Computed values

r2SCAN predicts that YZrN2 in P4/mmm, #123 has a density of states N(E) averaged over approximately EF ± 0.2 eV of 0.223 states/eV per atom and a Fermi velocity averaged over the Fermi surface of 8.957 10⁵ m/s.
PBEsol predicts that the Rh4Pd (001) surface in Immm, #71 (6.7-Å-thick slab) has a density of states N(E) averaged over approximately EF ± 0.2 eV of 2.061 states/eV per atom.